Crystal, Space group, Case, Method, Lowest zone-center optical phonon frequency (negative if imaginary) [cm^-1], Mean κ_lat (T = 300 K) [W/m-K], Lattice contribution to the thermal conductivity normal to the c axis at 300 K [W/m-K], c-axis κ_lat at 300 K [W/m-K], Lattice thermal conductivity (κxx + κyy + κzz)/3 at 300 K with one isotope per element [W/m-K]
Ca3S2Se, P-3m1, "(10-10) biaxial strain, ε = -2.4%", r2SCAN meta-GGA, 117.1, 12.59, 13.21, 11.34, 13.39